| compound | symmetry | case | theory | remark | log₁₀ solubility of I (I/host atomic ratio) at 100 °C | log₁₀ solubility of I (I/host atomic ratio) at 400 °C | log₁₀ solubility of I (I/host atomic ratio) at 800 °C |
|---|---|---|---|---|---|---|---|
| NiAl | Pm-3m | interstitial I, I takes a site of Al and pushes that atom out, under 1 bar of I2, if no compound forms | PBEsol on rescaled r2SCAN geometries | not checked against measurements; the lowest interstitial has a host atom off its site, which may take a high barrier to reach; the small cell strains the interstitial, raising its energy | -123.1 | -69.6 | -44.7 |
| cubic AlOs | No. 221 | I at an interstitial site, I pushes one Al aside and takes its lattice position, I2 atmosphere at 1 bar, barring compound formation | r2SCAN+rVV10 on rescaled r2SCAN geometries | not checked against measurements; the lowest interstitial has a host atom off its site, which may take a high barrier to reach; the small cell strains the interstitial, raising its energy | -142.5 | -81.0 | -52.4 |
| cubic TaC | No. 225 | I at an interstitial site, I pushes one C aside and takes its lattice position, HI/H2 atmosphere at 1 bar of each gas, barring compound formation | PBEsol on rescaled r2SCAN geometries | not checked against measurements; the small cell strains the interstitial, raising its energy | -193.1 | -109.3 | -70.4 |
| IrSi | Pnma | interstitial I, I takes a site of Si and pushes that atom out, under 1 bar each of HI and H2, if no compound forms | PBEsol on rescaled r2SCAN geometries | not checked against measurements; the lowest interstitial has a host atom off its site, which may take a high barrier to reach; the small cell strains the interstitial, raising its energy | -83.8 | -48.8 | -32.4 |